At the r2SCAN level, AuPdNb (space group I4mm) shows a principal EFG component Vzz at the Nb site of -0.28 ×10²¹ V/m², a magnitude of the Nb quadrupole coupling constant of 2.18 MHz and a highest Nb NQR frequency of 0.363 MHz.
At the r2SCAN level, Au₂PtPdBa₈ (space group P2/m) shows a principal EFG component Vzz at the Au site of 8.85 ×10²¹ V/m², an Au quadrupolar asymmetry parameter ηQ of 0.62, a magnitude of the Au quadrupole coupling constant of 117 MHz and a highest Au NQR frequency of 62.2 MHz.
According to r2SCAN, NaOsO2F2 (space group P21/c) has a principal EFG component Vzz at the Os site of -22.0 ×10²¹ V/m² and an Os quadrupolar asymmetry parameter ηQ of 0.27.
At the r2SCAN level, Au₃Cu₂Pt₂ (space group P1̄) shows a principal EFG component Vzz at the Pt site of 1.94 ×10²¹ V/m² and a Pt quadrupolar asymmetry parameter ηQ of 0.63.
According to r2SCAN, stannite Cu2HgSnSe4 (space group I-42m) has a principal EFG component Vzz at the Hg site of 1.22 ×10²¹ V/m² and a Hg quadrupolar asymmetry parameter ηQ of 0.00.
At the r2SCAN level, AuRuLa₄ (space group C2/c) shows a principal EFG component Vzz at the Ru site of 11.3 ×10²¹ V/m², a Ru quadrupolar asymmetry parameter ηQ of 0.50, a magnitude of the Ru quadrupole coupling constant of 125 MHz, a highest Ru NQR frequency of 36.0 MHz, a principal EFG component Vzz at the Au site of 19.5 ×10²¹ V/m² and an Au quadrupolar asymmetry parameter ηQ of 0.58.
According to r2SCAN, Zn₂AuCa (space group Cmcm) has a principal EFG component Vzz at the Au site of -14.6 ×10²¹ V/m², an Au quadrupolar asymmetry parameter ηQ of 0.34, a magnitude of the Au quadrupole coupling constant of 193 MHz and a highest Au NQR frequency of 98.6 MHz.
According to r2SCAN, Sn₃AuIr₄La₂ (space group P4̄m2) has a principal EFG component Vzz at the Au site of -2.32 ×10²¹ V/m² and an Au quadrupolar asymmetry parameter ηQ of 0.00.
At the r2SCAN+rVV10 level, HgRbCl₂F (space group P2₁/m) shows a principal EFG component Vzz at the Hg site of -35.8 ×10²¹ V/m² and a Hg quadrupolar asymmetry parameter ηQ of 0.74.
According to r2SCAN+rVV10, PaHg₂RbBr₆ (space group P2₁/c) has a principal EFG component Vzz at the Hg site of -2.45 ×10²¹ V/m² and a Hg quadrupolar asymmetry parameter ηQ of 0.70.
At the r2SCAN level, AuY₂Se (space group Cmcm) shows a principal EFG component Vzz at the Au site of -25.6 ×10²¹ V/m², an Au quadrupolar asymmetry parameter ηQ of 0.62, a magnitude of the Au quadrupole coupling constant of 339 MHz and a highest Au NQR frequency of 180 MHz.
According to r2SCAN, Pd₂IrLa₃ (space group Cmmm) has a principal EFG component Vzz at the Ir site of 2.50 ×10²¹ V/m², an Ir quadrupolar asymmetry parameter ηQ of 0.69, a magnitude of the Ir quadrupole coupling constant of 49.4 MHz and a highest Ir NQR frequency of 26.6 MHz.